At the RPBE level, a 3-atom Co cluster on bare CoSi2(111), ending in a Si-Co-Si trilayer (lowest form found, unreacted with the surface) (remark: the same calculation in r2SCAN+rVV10 missed its lab check; the flat form isn't level) shows a binding energy per atom against isolated adatoms (positive if bound) of -0.49 eV, an energy to detach one atom as an isolated adatom of 0.06 eV, an energy per atom relative to the bulk metal of -0.03 eV and a binding energy per atom against free atoms (positive if bound) of 4.38 eV.
At the rev-vdW-DF2//r2SCAN+rVV10 level, N-covered Nb(110) at a coverage of 1.1 N atoms/nm², starting from the clean surface (0.92 nm² cell) (remark: r2SCAN+rVV10 missed its lab check on level shifts) shows a work function of 4.67 eV and a change in work function from the unmodified surface of -0.05 eV.
According to r2SCAN ΔSCF on r2SCAN+rVV10 geometries, a C atom (bonded to 3 H and B, and to Ti of the surface; one of 2 alike) of intact adsorbed BMe3 on TiN(100) (clean surface) (coverage 0.86 per nm²) (remark: its lab check passed, but had no case like this; the hole is probably overscreened in this small cell) has a core-level C 1s binding energy (from the Fermi level, calibrated to one measured line) of 284.66 eV.
At the LAK with a full core hole on r2SCAN geometries level, an O atom (neighbours In at 2.07 Å (which has 5 O), In at 2.13 Å (6 O), In at 2.24 Å (6 O), In at 2.29 Å (5 O)) in amorphous In-Ga-Zn-O (In:Ga:Zn = 2:1:1) (defect-free, quenched sample 5, 1 eV broadening, energy scale calibrated to ZnO's measured peak) (remark: such values missed their lab check; a learned potential made the glass) shows an onset of the O K-edge absorption (where the cross-section reaches 0.25 Mb) of 531.56 eV, a centroid of the O K-edge absorption (over 528 to 548 eV) of 538.39 eV, a peak energy of the O K-edge absorption (1st of 2 peaks) of 533.0 eV and a peak energy of the O K-edge absorption (2nd of 2 peaks) of 538.6 eV.